Simulation summary

Crystal	Symmetry	Case	Theory	Remark	Result
product complex (PC) for the silylation ZrCl4(g) + SiHCl3(g) → Zr(SiCl3)Cl3(g) + HCl(g)	-	multiplicity: singlet	PBE0-D3(BJ)//ωB97X-D3(BJ)	not checked against measurements	enthalpy at 298 K relative to the separated reactants 149.0 kJ/mol
gaseous SI	-	name: sulfur monoiodide	binary-encounter-Bethe (BEB) theory on Hartree-Fock orbitals with an ωB97M-V threshold	not checked against measurements	total electron-impact ionization cross section at 70 eV 8.52 Å²; total electron-impact ionization cross section at 100 eV 7.84 Å²; total electron-impact ionization cross section at 200 eV 5.73 Å²; total electron-impact ionization cross section at 500 eV 3.15 Å²; total electron-impact ionization cross section at 1000 eV 1.86 Å²
non-crystalline TiO2 with 4.1 surface OH groups per square nanometer	-	reaction Mo(MeCp)(CO)2(NO) → Mo(MeCp)(CO)(NO)* + CO (Mo(MeCp)(CO)2(NO) = dicarbonyl(methylcyclopentadienyl)(nitrosyl)molybdenum), A = 1.46 nm² per cell	rev-vdW-DF2//r²SCAN+rVV10	not checked against measurements; one patch of a glass that a learned potential made	reaction energy (from the separated reactants to the adsorbed products) 0.46 eV; reaction energy (from the separated reactants to the separated products) 0.57 eV; reaction energy (from the separated reactants to the separated products, with the surface annealed) 0.43 eV; desorption energy of the gaseous product 0.11 eV
missing O atom with 2 H atoms added, near the boundary of monoclinic HfO2(001) on amorphous SiO2	-	m-HfO2 side of interface 2, defect-interface separation 0.5 Å	HISS	one site in one model; a metastable level in HSE06; the passivant doesn't stay bonded at the defect; a nearby site is lower; a lower state of another sort isn't counted; includes a wider rearrangement of the stack; the same calculation in HSE06 missed its lab check	transition level above valence band of monoclinic HfO2 (+4/+3) 3.43 eV; transition level above valence band of monoclinic HfO2 (+3/+2) 1.97 eV
WC	P-6m2	Ag on C's site	PBEsol on r²SCAN geometries	not checked against measurements	solution energy (against bulk Ag and diamond) 10.02 eV
OH-terminated m-HfO2(-111) (terminal OH: 2.3 nm⁻², bridging OH: 2.3 nm⁻²)	-	N atom (in C4H11HfN2; bonded to 2 C and Hf, and to Hf of the surface; N-C 1.47 to 1.48 Å, N-Hf 2.16 Å, N-surface Hf 2.55 Å) of the adsorbed product of the step O-Hf(NMe2)3* → O-Hf(NMe2)(NMeCH2)* + HNMe2 (earlier: Hf(NMe2)4 binds at O-H and loses NMe2 as HNMe2), surface coverage 0.76 nm⁻²	HSE06 ΔSCF on r²SCAN+rVV10 geometries	not checked against measurements; the product may have lower forms	core-level N 1s binding-energy shift (relative to N bonded to 2 C and Hf in gaseous Hf(NMe2)4) 0.43 eV
the reaction Mo(NH3)Br2* → MoBr2* + NH3* on Mo/N-terminated β-Mo2N(001)	-	-	harmonic transition-state theory on rev-vdW-DF2	this method missed its lab check on barriers	log10 of the forward rate constant in s⁻¹ (200 °C) 4.7; log10 of the forward rate constant in s⁻¹ (300 °C) 6.3; log10 of the forward rate constant in s⁻¹ (400 °C) 7.3
Cu(111) with adsorbed BCl3	-	-	rev-vdW-DF2	this method missed its lab check on binding energies	harmonic free energy of adsorption at 10 Pa (200 °C) 0.77 eV; harmonic free energy of adsorption at 10 Pa (300 °C) 1.00 eV; harmonic free energy of adsorption at 10 Pa (400 °C) 1.23 eV
wurtzite GaN with Gd on 41.7% of the cation sites	-	stress-free, one quasi-random Ga28Gd20N48 cell, uniform polarization reversal through the layered hexagonal structure	r²SCAN+rVV10	-	spontaneous polarization (half the charge switched along c) 102.0 μC/cm²; mean travel of the anions relative to the cations 1.187 Å; effective charge of an anion over its travel -3.01 e
SrTiO3-based perovskite alloy with 2 La on the Sr sublattice and 2 Sc on the Ti sublattice per 8 formula units	-	one quasi-random cell, stress-free, space group Cc, pseudocubic axes a ≤ b ≤ c, single domain at 0 K and fixed strain	DFT-LDA	the same calculation in r2SCAN+rVV10 missed its lab check; the field probably drives it into or near another form; the cell is polar, so this may be a frozen ferroelectric's response; its symmetry isn't settled; omits the quantum motion that keeps real SrTiO3 non-polar	permittivity between fields of ±1 MV/cm (along c) 178; polarization induced by 1 MV/cm (along c, in the stiffer sense) 6.36 μC/cm²; energy density stored at 1 MV/cm (along c, in the stiffer sense) 2.88 J/cm³; polarization induced by 1 MV/cm (along c, in the softer sense) 24.96 μC/cm²; energy density stored at 1 MV/cm (along c, in the softer sense) 13.74 J/cm³
hydroxyl-covered monoclinic ZrO2(-111) with a bridging OH density of 4.5 × 10¹⁴ cm⁻²	-	O atom (in C9H17N2O3Zr; bonded to O and C; one of 2 alike) of the adsorbed product of the step O-Zr(C5H5)(NMe2)2* + O3 → O-Zr(NMe2)2(C5H5O3)* (earlier: ZrCp(NMe2)3 binds at O-H and loses NMe2 as HNMe2), surface coverage 0.75 nm⁻²	r²SCAN ΔSCF on r²SCAN+rVV10 geometries	its lab check passed, but had no case like this; the product may have lower forms	initial-state part of the O 1s shift (relative to the substrate's own line) 2.31 eV
Mg substituting for Al at the Σ3 (112)[1-10] symmetric tilt grain boundary in CsCl-type RuAl	-	2.29 solute atoms per nm²	r²SCAN + Landauer transport	this method missed its lab check on pure metals' clean boundaries; may not be converged	specific resistance added to the clean boundary's 0.044 fΩ m²; specific resistance 0.700 fΩ m²; mean electron reflection probability 48.9 %; Landauer conductance per area 0.6988 ×10¹⁵ S/m²